DFT results

Crystal, Symmetry, System, Functional, Result, experiment
Ga₄PAsSb₂, No. 25, -, PET-OMat-S (machine-learned potential), "frequency of the lowest Γ-point optical mode (negative values denote imaginary frequencies) 48.43 1/cm; average lattice thermal conductivity at room temperature 12.58 W m⁻¹ K⁻¹; isotopically pure lattice thermal conductivity κ_pure at room temperature, averaged over x, y and z 12.78 W m⁻¹ K⁻¹", -
CuAlTe2, R3m, +3% uniaxial strain along [1-100], r²SCAN-L, DOS within ~0.2 eV of EF 0.089 states/eV per atom; strain-induced change in total energy 4.433 meV/atom; uniaxial tensile stress (negative in compression) 1.782 GPa, -
A15 Ti3Ir, Pm-3n, -, DFT-HSE06, enthalpy of formation -0.61 eV atom⁻¹, -
W₂IrPt, No. 25, -, vdW-DF-cx, enthalpy of formation -0.30 eV atom⁻¹, -
In₃NPAs, No. 156, -, DFT-PBEsol, DOS within ~0.2 eV of EF 0.122 states/eV per atom; Voigt–Reuss–Hill shear modulus 27.49 GPa; polycrystalline Young's modulus (Hill) 73.14 GPa; C11 109.0 GPa; C12 51.38 GPa; C13 47.03 GPa, -
InAl3As4, P-43m, +1.6% uniaxial strain along [001], DFT-PBEsol, "frequency of the lowest Γ-point optical mode (negative values denote imaginary frequencies) 65.00 1/cm; average lattice thermal conductivity at room temperature 23.14 W m⁻¹ K⁻¹; basal-plane (⊥ c) lattice thermal conductivity at room temperature 22.97 W m⁻¹ K⁻¹; c-axis lattice thermal conductivity at room temperature 23.49 W m⁻¹ K⁻¹; isotopically pure lattice thermal conductivity κ_pure at room temperature, averaged over x, y and z 23.18 W m⁻¹ K⁻¹", -
AlSe (aluminum monoselenide), No. 194, -, HSE06+D3(BJ), volume per atom 22.7 Å³ per atom, -
C40 vanadium disilicide, -, "(112̄0) biaxial strain, ε∥ = +2%, ε⊥ = 0", DFT-HSE06, theoretical band gap 0.00 eV, "unstrained VSi2 (P6222): band gap 0 eV (a metal, no gap)"